DFT results

1. a-HfO$_2$ slab with 6.7 surface OH per nm², tetrakis(dimethylamido)hafnium adsorbed on a full inhibitor layer of FC6H4NH2 (bound by FC6H4NH2 + OH* → C6H5NF* + H2O; 3.3 per nm²), less one molecule per cell,, 1.19 nm² periodic slab, gas held at 10 Pa: transition-state theory on rev-vdW-DF2//r2SCAN+rVV10 (remark: not checked against measurements; one patch of a glass that a learned potential made; with estimated vibrations) log10 θ$_{eq}$ of the intact molecule at 250 °C, neglecting reactions -7.2